Simulation summary

formula, space group, system, method, remark, result
gold, "Fm-3m, no. 225", Si(Au), RPBE on r2SCAN geometries, not checked against measurements, "dissolution energy of Si, referenced to bulk Si 0.81 eV"
palladium, "Fm-3m, no. 225", "I(i), most stable site, I taken from HI with release of H2", PBEsol on rescaled r2SCAN geometries, "not checked against measurements; run without spin, though r2SCAN would give the crystal moments; the small cell strains the interstitial, raising its energy", dissolution energy neglecting zero-point vibrations 4.56 eV; solution energy E_sol with r²SCAN ZPE 4.59 eV
glassy Sc2O3, -, "one H2 molecule, at one cell's lowest site, centred 1.95 Å from the nearest atom of the undisturbed glass, closest contact H to O 1.85 Å", r2SCAN+rVV10, "not checked against measurements; a learned potential made the glass; bonds of the glass change; for the intact gas, which may also react with the glass", "solution energy E_sol (gas-phase reference, negative = bound) 0.67 eV; solution-energy zero-point correction ΔE_ZPE 0.19 eV"
MoN, Pnma, "interstitial P, most stable site, P taken from PH3 with release of H2", PBEsol on rescaled r2SCAN geometries, "not checked against measurements; the defect's cell may have distorted, which slightly raises its energy; the small cell strains the interstitial, raising its energy", dissolution energy neglecting zero-point vibrations 4.55 eV; solution energy E_sol with r²SCAN ZPE 4.40 eV
W2C, P-31m, "Mn on C's site, the lowest of the inequivalent sites, rich limits set by the pure elements or spontaneous vacancies, ignoring other compounds", RPBE on r2SCAN geometries, not checked against measurements, "defect formation energy of dissolved Mn, W-rich chemical potentials, bulk Mn reference 3.43 eV; defect formation energy of dissolved Mn, C-rich chemical potentials, bulk Mn reference 3.53 eV"
interstitial Zr in amorphous InGaZnO4, -, "charge +4, Fermi level at mid-gap, mean over cells' lowest sites", r2SCAN+rVV10 on r2SCAN geometries, not checked against measurements; a learned potential made the glass, E_sol (ref. bulk Zr) -8.90 eV; formation energy with μ_Zr set to the energy of an isolated Zr atom -14.86 eV
tungsten carbide, "P-6m2, no. 187", "Os(C), rich limits set by the pure elements or spontaneous vacancies, ignoring other compounds", optB86b-vdW on r2SCAN geometries, not checked against measurements, "defect formation energy of dissolved Os, W-rich chemical potentials, bulk Os reference 8.08 eV; defect formation energy of dissolved Os, C-rich chemical potentials, bulk Os reference 8.57 eV"
Mo, Im-3m, "I trapped at a vacancy, I next to 14 Mo, including the vacancy's formation, I taken from I2 gas", RPBE on rescaled r2SCAN geometries, not checked against measurements, dissolution energy neglecting zero-point vibrations 3.66 eV; solution energy E_sol with r²SCAN ZPE 3.68 eV
zirconium disilicide, "Cmcm, no. 63", "Mg(Si), the lowest of the inequivalent sites", RPBE on r2SCAN geometries, not checked against measurements, solution energy of Mg relative to bulk Mg and bulk Si 0.61 eV
nickel monosilicide, "Pnma, no. 62", "K(Ni), rich limits set by the pure elements or spontaneous vacancies, ignoring other compounds", optB86b-vdW on r2SCAN geometries, not checked against measurements, "defect formation energy of dissolved K, Ni-rich chemical potentials, bulk K reference 6.85 eV; defect formation energy of dissolved K, Si-rich chemical potentials, bulk K reference 5.87 eV"